Task: estimate the r²SCAN+D3(BJ) result for RbAlS2 (space group C2/c, #15) (remark: doubtful: it includes the strain energy of another functional's geometry).
Answer: ΔE (vs. Immm phase) -21.50 meV/atom

Q: What does PET-OMAD-S (machine-learned potential) give for AuLi2 (space group I41/amd)?
A: The ΔE (vs. Immm phase) is 30.62 meV/atom.

Q: What does LDA (VWN) give for K2PdS2 (space group Pbam, #55) (remark: doubtful: it includes the strain energy of another functional's geometry)?
A: The ΔE (vs. Immm phase) is 26.82 meV/atom.

Task: estimate the HISS result for Pb2SnS3 (space group Pmmn, #59).
Answer: ΔE (vs. Immm phase) -16.26 meV/atom

Task: estimate the rSCAN result for AlNb2Mo (space group Fm-3m) (remark: doubtful: it includes the strain energy of another functional's geometry).
Answer: ΔE (vs. Immm phase) 44.45 meV/atom

Q: What does RPA@r²SCAN give for Ti3Mo (space group Cmcm)?
A: The ΔE (vs. Immm phase) is 18.02 meV/atom.

Task: estimate the HSE result for AuIF6 (space group Fm-3m, #225) (remark: doubtful: it includes the strain energy of another functional's geometry).
Answer: ΔE (vs. Immm phase) -0.12 meV/atom

Q: What does optB88-vdW give for Au3Ga (space group Pnma, #62) (remark: doubtful: it includes the strain energy of another functional's geometry)?
A: The ΔE (vs. Immm phase) is 5.48 meV/atom.

Task: estimate the RPA@PBEsol result for Ti3Ru (space group Fm-3m, #225) (remark: doubtful: it includes the strain energy of another functional's geometry).
Answer: ΔE (vs. Immm phase) 118.4 meV/atom

Q: What does vdW-DF2 give for Hg2Pt2Ga (space group P4/mbm, #127) (remark: doubtful: it includes the strain energy of another functional's geometry)?
A: The ΔE (vs. Immm phase) is 80.49 meV/atom.

Q: What does TM give for Cu3ZnAl2 (space group Imma, #74) (remark: doubtful: it includes the strain energy of another functional's geometry)?
A: The ΔE (vs. Immm phase) is -0.28 meV/atom.

Q: What does HSE give for TiTa2Mo (space group P4/mmm, #123) (remark: doubtful: it includes the strain energy of another functional's geometry)?
A: The ΔE (vs. Immm phase) is 10.19 meV/atom.